DFT results

Calculations on the (010) surface of Cu16Zn8Ge8OS31 [Cm] with DFT (r2SCAN) (remark: may be polar) yield a surface energy of 0.6 J/m2.
With DFT (r2SCAN), we obtain for a (131)-oriented LaGeSb surface [Cmcm] a surface energy of 0.8 J/m2.
Calculations on a (01-18)-oriented Li3Ag3Sn2 surface [R3m] with DFT (r2SCAN) yield a surface energy of 0.7 J/m2.
Calculations on the (0001) surface of SnSb2Te3 [P3m1] with r²SCAN+rVV10 yield a surface energy of 0.2 J/m2.
With r²SCAN+rVV10, we obtain for a (011)-oriented K2AgVSe4 surface [Fddd] a surface energy of 0.2 J/m2.
With DFT (r2SCAN), we obtain for a (120)-oriented Ta4Ga2C surface [Pbam] a surface energy of 2.4 J/m2.
With DFT (r2SCAN), we obtain for a (22-3)-oriented AuSi15B8P8 surface [C2] a surface energy of 1.5 J/m2.
With DFT (PBEsol), we obtain for a (010)-oriented MgGa2SiN4 surface [Pmn2_1] a surface energy of 1.8 J/m2.
Calculations on the (001) surface of InCl3 [Cmcm] with DFT (r2SCAN) yield a surface energy of 0.2 J/m2.
Calculations on the (013) surface of Pd2In [Pnma] with DFT (r2SCAN) yield a surface energy of 1.2 J/m2.
Calculations on a (120)-oriented Cd4ZnTe5 surface [I-4] with DFT (r2SCAN) yield a surface energy of 0.3 J/m2.
Calculations on a (111)-oriented Hf2In surface [I4/mcm] with r²SCAN+rVV10 yield a surface energy of 1.8 J/m2.
Calculations on the (112) surface of Zn5In2Te8 [I-4m2] with r²SCAN+rVV10 yield a surface energy of 0.4 J/m2.
With DFT (r2SCAN), we obtain for a (021)-oriented Hf3MoZn2 surface [Cmmm] a surface energy of 2.0 J/m2.
Calculations on the (10-1) surface of NaV3O8 [P21/m] with DFT (r2SCAN) yield a surface energy of 0.3 J/m2.
Calculations on a (111)-oriented CoGa7Al24N32 surface [Cm] with DFT (r2SCAN) yield a surface energy of 2.1 J/m2.
With DFT (r2SCAN), we obtain for a (301)-oriented La4Ir6O19 surface [I23] a surface energy of 1.4 J/m2.
With DFT (r2SCAN), we obtain for the (100) surface of Y3BiS6 [P21/m] a surface energy of 0.5 J/m2.
With DFT (r2SCAN), we obtain for the (001) surface of Zr3GaO [Cmcm] a surface energy of 2.0 J/m2.
Calculations on the (110) surface of half-Heusler TiCoSb [F-43m] (no spin) with DFT (r2SCAN) yield a surface energy of 1.9 J/m2.
Calculations on a (100)-oriented HfRh2Au surface [P4/mmm] with DFT (r2SCAN) yield a surface energy of 2.2 J/m2.
Calculations on a (0001)-oriented layered LiNbO2 surface with DFT (r2SCAN) (remark: may be polar) yield a surface energy of 2.3 J/m2.
Calculations on the (102) surface of Tl3ErSe3 [P21/m] with DFT (r2SCAN) yield a surface energy of 0.1 J/m2.
Calculations on the (11-23) surface of Ga2Se3 [R-3m] with r²SCAN+rVV10 (remark: perhaps lowered by a distortion) yield a surface energy of 0.2 J/m2.